Simulation summary

CuPSe [No. 62] | AM05 | density of states within about 0.4 eV of the Fermi level: 0.205 states/eV per atom
WSe₂O [No. 123] | DFT-r2SCAN | density of states within about 0.4 eV of the Fermi level: 0.328 states/eV per atom | highest zone-centre vibration of the computed cell: 805.9 cm⁻¹
WS3 [Imma] | revTPSS | density of states within about 0.4 eV of the Fermi level: 0.518 states/eV per atom
NiCo₇Ti₄ [No. 10] | DFT-HSE06 | density of states within about 0.4 eV of the Fermi level: 0.880 states/eV per atom
YFe2Ge2 [I4/mmm] | DFT (LDA) | density of states within about 0.4 eV of the Fermi level: 1.004 states/eV per atom | largest spin moment on one atom: 0.005 μB
V6CN5 [P-3m1] | mBEEF | density of states within about 0.4 eV of the Fermi level: 0.786 states/eV per atom
ZnMg [No. 65] | HSE12 (remark: doubtful: the k-mesh, or the interpolation on it, may be too coarse) | density of states within about 0.4 eV of the Fermi level: 0.266 states/eV per atom
Li₄WTa₅ [No. 65] | DFT (LDA) | density of states within about 0.4 eV of the Fermi level: 0.714 states/eV per atom | energy of mixing from Ta3Li2 and W3Li2 in the I4/mmm structure: -39.24 meV/atom
V₃Hf₃C₅N [No. 123] | DFT-r2SCAN | density of states within about 0.4 eV of the Fermi level: 0.424 states/eV per atom | largest spin moment on one atom: 1.365 μB
Mo₃NbTi₂N₆ [No. 146] | vdW-DF-cx | density of states within about 0.4 eV of the Fermi level: 0.352 states/eV per atom
Zr3Ti6CN2 [C2/m] | DFT-PBEsol | density of states within about 0.4 eV of the Fermi level: 0.718 states/eV per atom | shear modulus (Hill average): 84.35 GPa | Young's modulus (Hill average): 211.6 GPa | highest zone-centre vibration of the computed cell: 675.7 cm⁻¹ | energy of mixing from ZrTi2N and ZrTi2C in the Cmmm structure: -3.220 meV/atom | Poisson's ratio (Hill average): 0.254
CuS [No. 186], (0001) in-plane biaxial strain of +2.4% | OFR2 | density of states within about 0.4 eV of the Fermi level: 0.830 states/eV per atom
Co₄WMoTi₆ [No. 139] | DFT-PBEsol | density of states within about 0.4 eV of the Fermi level: 0.937 states/eV per atom | shear modulus (Hill average): 57.09 GPa | Young's modulus (Hill average): 155.8 GPa | highest zone-centre vibration of the computed cell: 327.4 cm⁻¹ | energy of mixing from Ti3WCo2 and Ti3MoCo2 in the P4/mmm structure: 1.800 meV/atom | Poisson's ratio (Hill average): 0.364
Zn₂Ru₆Si₃Ge [No. 107] | DFT-PBEsol | density of states within about 0.4 eV of the Fermi level: 0.592 states/eV per atom | shear modulus (Hill average): 97.48 GPa | Young's modulus (Hill average): 257.1 GPa | highest zone-centre vibration of the computed cell: 365.2 cm⁻¹ | Poisson's ratio (Hill average): 0.319 | longitudinal speed of sound in a polycrystal: 6.162 km/s
NbSrO₃ [No. 167] | TPSS | density of states within about 0.4 eV of the Fermi level: 0.262 states/eV per atom
Ag₃ScLuLa [No. 139] | DFT-PBEsol | density of states within about 0.4 eV of the Fermi level: 0.906 states/eV per atom
InBa₃N [No. 221] | DFT-PBEsol | density of states within about 0.4 eV of the Fermi level: 1.204 states/eV per atom | highest zone-centre vibration of the computed cell: 290.9 cm⁻¹
cubic ZrC | WC | density of states within about 0.4 eV of the Fermi level: 0.159 states/eV per atom
RuNiCaGe₂ [No. 119] | DFT (LDA) | density of states within about 0.4 eV of the Fermi level: 0.436 states/eV per atom
Cu₂MgBa [No. 12] | DFT-r2SCAN | density of states within about 0.4 eV of the Fermi level: 0.504 states/eV per atom
CuRh₂W [No. 69] | DFT-PBEsol (remark: doubtful: it relaxed to a cell whose proportions differ from the given one's by over 8%) | density of states within about 0.4 eV of the Fermi level: 0.495 states/eV per atom
AlZnPt₂ [No. 123] | optB88-vdW | density of states within about 0.4 eV of the Fermi level: 0.259 states/eV per atom
Mo₂WTaS₈ [No. 156], (0001) in-plane biaxial strain of +0.5% | MVS | density of states within about 0.4 eV of the Fermi level: 0.172 states/eV per atom
V2NbRu [P4/mmm] | DFT-PBEsol | density of states within about 0.4 eV of the Fermi level: 0.676 states/eV per atom | highest zone-centre vibration of the computed cell: 313.8 cm⁻¹